First-principles data

Task: estimate the DFT-r2SCAN result for a N atom occupying an O lattice site (site 4 of 4) in SrGa2B2O7 (Cmcm) (3.57% N).
Answer: net magnetic moment of the simulation cell (spin only) 1 μ_B and maximum atom-resolved spin moment 0.489 μ_B

Q: What does DFT (LDA) give for a neutral Si vacancy defect (site 2 of 5) in Ge4Si7C (R3) (24-atom cell) (remark: doubtful: the moment doesn't fit the electron count, so bands are partly filled on this k-mesh)?
A: The net magnetic moment of the simulation cell (spin only) is 0.509 μ_B and the maximum atom-resolved spin moment is 0.260 μ_B.

Task: estimate the HSEsol result for a Sb atom occupying a Te lattice site (site 2 of 3) in Cd2Zn2SeTe3 (P3m1) (1 in 12) (remark: doubtful).
Answer: net magnetic moment of the simulation cell (spin only) 0.000 μ_B and maximum atom-resolved spin moment 0.000 μ_B

Task: estimate the r²SCAN+D3(BJ)-ATM result for a vanadium atom occupying a Ga lattice site in alpha-GaN (1 in 24).
Answer: net magnetic moment of the simulation cell (spin only) 2 μ_B and maximum atom-resolved spin moment 1.579 μ_B